Task: estimate the ΔSCF r2SCAN result for the neutral VV center in 3C-SiC under (+2, +2, +1.5)% strain.
Answer: zero-phonon line 0.9409 eV

Task: estimate the r2SCAN result for the NV⁻ center in 3C-SiC with Sn at the cap site under (−2, −2, +2)% strain.
Answer: zero-phonon line 1.384 eV, radiative lifetime (τr) 29.7 ns and Stark-shift dipole moment in the z direction 0.447 D